Computed values

## Ba₂AgTaO₅ in No. 146
r2SCAN results
density: 7.09 g/cm³
energy above competing phases: 46 meV/atom
cohesive energy: 5.92 eV/atom

## Sc4B in P-6m2
r2SCAN results
density: 3.14 g/cm³
energy above competing phases: 13 meV/atom
cohesive energy: 4.72 eV/atom
states at Fermi level: 0.67 per eV per atom

## MnFe₃In₄O₁₂ in No. 15
r2SCAN+U+rVV10 results
density: 6.21 g/cm³
energy above competing phases: 54 meV/atom

## OsSb₂O₇ in No. 15
r2SCAN+rVV10 results
density: 8.10 g/cm³
energy above competing phases: 4 meV/atom
cohesive energy: 4.80 eV/atom

## Ba4Mo3TcO12 in Im-3m
r2SCAN results
density: 7.06 g/cm³
energy above competing phases: 35 meV/atom
cohesive energy: 5.85 eV/atom
states at Fermi level: 0.17 per eV per atom

## Sr₃RhO₅ in No. 15
r2SCAN results
density: 5.69 g/cm³
energy above competing phases: 13 meV/atom
cohesive energy: 5.16 eV/atom
states at Fermi level: 0.14 per eV per atom

## Ru2IrO5 in P4/m
r2SCAN results
density: 7.31 g/cm³
energy above competing phases: 363 meV/atom
cohesive energy: 4.95 eV/atom
states at Fermi level: 0.42 per eV per atom

## PbZn₂O₄ in No. 74
r2SCAN results
density: 7.77 g/cm³
energy above competing phases: 27 meV/atom
cohesive energy: 3.77 eV/atom